Formula  Space group  System  experiment  Method  Remark  Result
tantalum tungsten chromium phosphide (TaWCrP3)  P3m1, trigonal  at the lattice parameters of TaWMoP3  -  DFT-LDA  -  electronic density of states near the Fermi level (within about 0.2 eV) 0.603 states/eV per atom
Se1 Te1 Ti1  -  two-dimensional structure  -  r2SCAN+D3(BJ)-ATM  -  electronic density of states near the Fermi level (within about 0.2 eV) 0.331 states/eV per atom
rock-salt LaS  Fm-3m  -  melting point = 2327 °C (NaCl type)  DFT (PBEsol)  -  electronic density of states near the Fermi level (within about 0.2 eV) 0.547 states/eV per atom; Fermi velocity averaged over the Fermi surface 7.215 10⁵ m/s; T_m 2571 K
TaNbCN  P-6m2  +2% biaxial strain in the (0001) plane  -  DFT (PBE)  -  electronic density of states near the Fermi level (within about 0.2 eV) 0.513 states/eV per atom
Ga2TeS  P4/mmm  at 1 GPa  -  DFT (PBE)  -  electronic density of states near the Fermi level (within about 0.2 eV) 0.314 states/eV per atom; Fermi velocity averaged over the Fermi surface 9.448 10⁵ m/s
vanadium nickel silicide (VNiSi)  F-43m, cubic  +1.5% (111) biaxial strain  -  DFT-LDA  -  electronic density of states near the Fermi level (within about 0.2 eV) 1.352 states/eV per atom; Fermi velocity averaged over the Fermi surface 1.331 10⁵ m/s; near-E_F spin polarization 81.69 %; highest spin moment of any atom 0.874 μB
tantalum hafnium molybdenum carbide (TaHfMoC3)  P3m1, trigonal  at the lattice parameters of TaWMoC3  -  DFT (PBE)  -  electronic density of states near the Fermi level (within about 0.2 eV) 0.381 states/eV per atom
Ru2CuAl5  Pmm2  -  -  rSCAN  -  electronic density of states near the Fermi level (within about 0.2 eV) 0.262 states/eV per atom
C1 Cd1 Ge1 O1  P3m1, trigonal  at the lattice parameters of SnGeCO  -  DFT (PBEsol)  -  electronic density of states near the Fermi level (within about 0.2 eV) 0.510 states/eV per atom; Fermi velocity averaged over the Fermi surface 3.904 10⁵ m/s
potassium silver ruthenium fluoride (K2AgRuF6)  Fm-3m, cubic  -  -  DFT (PBE)  -  electronic density of states near the Fermi level (within about 0.2 eV) 0.762 states/eV per atom; near-E_F spin polarization -100 %; highest spin moment of any atom 0.821 μB
MoP (molybdenum phosphide)  P-6m2, hexagonal  +1.2% (0001) biaxial strain  -  rSCAN  -  electronic density of states near the Fermi level (within about 0.2 eV) 0.414 states/eV per atom; Fermi velocity averaged over the Fermi surface 5.901 10⁵ m/s; energy difference ΔE with respect to the unstrained lattice 5.035 meV atom⁻¹; direction-averaged in-plane stress σ_ip (positive for tension) 4.549 GPa
As2 Bi1 Cd3 P1  P-6m2, hexagonal  -  -  DFT (r2SCAN)  -  electronic density of states near the Fermi level (within about 0.2 eV) 0.156 states/eV per atom
alpha-scandium  -  -  -  vdW-DF2  -  electronic density of states near the Fermi level (within about 0.2 eV) 2.087 states/eV per atom
tantalum niobium nitride (TaNbN2)  Imm2, orthorhombic  +2.4% equibiaxial strain in (001), other strain components zero  -  DFT (PBEsol)  doubtful  electronic density of states near the Fermi level (within about 0.2 eV) 0.056 states/eV per atom
Pt5Rh3  I4/mmm  +1% biaxial strain in the (001) plane, other dimensions held  -  DFT (PBEsol)  -  electronic density of states near the Fermi level (within about 0.2 eV) 1.798 states/eV per atom; energy difference ΔE with respect to the unstrained lattice 5.661 meV atom⁻¹; direction-averaged in-plane stress σ_ip (positive for tension) 5.973 GPa
cubic Laves phase CaPd2  -  -  -  DFT-LDA  -  electronic density of states near the Fermi level (within about 0.2 eV) 0.577 states/eV per atom
Co2HfSi2  I4/mmm  at 16 GPa  -  DFT (PBEsol)  -  electronic density of states near the Fermi level (within about 0.2 eV) 0.434 states/eV per atom
barium iron tin oxide (BaFe2SnO6)  R32, rhombohedral  -  -  DFT (PBEsol)  -  electronic density of states near the Fermi level (within about 0.2 eV) 0.434 states/eV per atom; near-E_F spin polarization -47.38 %; highest spin moment of any atom 2.716 μB
W3Ta3PtAg  Pmmm  -  -  DFT (r2SCAN)  -  electronic density of states near the Fermi level (within about 0.2 eV) 0.733 states/eV per atom
vanadium niobium carbide (VNbC2)  R-3m, rhombohedral  -  -  DFT (r2SCAN)  -  electronic density of states near the Fermi level (within about 0.2 eV) 0.404 states/eV per atom; Fermi velocity averaged over the Fermi surface 5.130 10⁵ m/s
C1 Si1 Ta1 Zr1  R3m, rhombohedral  -  -  revTPSS  -  electronic density of states near the Fermi level (within about 0.2 eV) 0.596 states/eV per atom; Fermi velocity averaged over the Fermi surface 4.349 10⁵ m/s
B2 CoFe  Pm-3m  -  ordered moment = 2.9 μB (for Fe, ordered alloy, neutron diffraction and magnetometer)  DFT (PBE)  -  electronic density of states near the Fermi level (within about 0.2 eV) 0.720 states/eV per atom; Fermi velocity averaged over the Fermi surface 3.878 10⁵ m/s; near-E_F spin polarization -56.55 %; highest spin moment of any atom 2.750 μB
WSe3  Pm-3m  -  -  PBEsol+U  -  electronic density of states near the Fermi level (within about 0.2 eV) 0.649 states/eV per atom
AgInBi intermetallic  Imm2, orthorhombic  -1% uniaxial strain parallel to [010]  -  DFT (PBEsol)  -  electronic density of states near the Fermi level (within about 0.2 eV) 0.437 states/eV per atom; Fermi velocity averaged over the Fermi surface 9.376 10⁵ m/s; applied uniaxial stress (σ > 0 for tension) -0.277 GPa
Ta2Mo intermetallic  P-3m1, trigonal  -  -  optB88-vdW  -  electronic density of states near the Fermi level (within about 0.2 eV) 0.924 states/eV per atom; Fermi velocity averaged over the Fermi surface 4.678 10⁵ m/s
niobium chromium silicide (NbCrSi)  P3m1, trigonal  -  -  DFT (PBEsol)  -  electronic density of states near the Fermi level (within about 0.2 eV) 0.889 states/eV per atom; Fermi velocity averaged over the Fermi surface 3.234 10⁵ m/s; Drude plasma energy ħω_p averaged over directions 4.420 eV; in-plane Drude plasma frequency 4.359 eV; intraband plasma energy for polarisation parallel to the c axis 4.538 eV; (ρλ)_avg over directions 9.425 10⁻¹⁶ Ω m²
C1 N2 Ta2 W1  P-6m2, hexagonal  -  -  DFT (r2SCAN)  -  electronic density of states near the Fermi level (within about 0.2 eV) 0.228 states/eV per atom
MnFePt6 intermetallic  P4/mmm, tetragonal  -  -  DFT (PBE)  -  electronic density of states near the Fermi level (within about 0.2 eV) 0.835 states/eV per atom; near-E_F spin polarization 2.70 %; highest spin moment of any atom 3.803 μB
AuAgSn3  C2  +1.2% shear strain between [001] and [010]  -  DFT (PBE)  -  electronic density of states near the Fermi level (within about 0.2 eV) 0.374 states/eV per atom
NiFe intermetallic  Pm-3m, cubic  -  Fe0.5Ni0.5 (alloy, Fm-3m): ordered moment = 2.54 μB (single crystal, for Fe, 300 K, disordered, neutron scattering)  DFT (r2SCAN)  -  electronic density of states near the Fermi level (within about 0.2 eV) 1.308 states/eV per atom; Fermi velocity averaged over the Fermi surface 2.911 10⁵ m/s; near-E_F spin polarization -77.55 %; highest spin moment of any atom 3.113 μB
NiCuAl intermetallic  I4mm, tetragonal  +2% equibiaxial strain in (100), other strain components zero  -  DFT (PBE)  -  electronic density of states near the Fermi level (within about 0.2 eV) 0.483 states/eV per atom; Fermi velocity averaged over the Fermi surface 6.110 10⁵ m/s; energy difference ΔE with respect to the unstrained lattice 9.691 meV atom⁻¹; direction-averaged in-plane stress σ_ip (positive for tension) 5.853 GPa
Au6InSn intermetallic  Pmm2, orthorhombic  at the lattice parameters of Cu6InSn  -  DFT (PBE)  doubtful  electronic density of states near the Fermi level (within about 0.2 eV) 0.309 states/eV per atom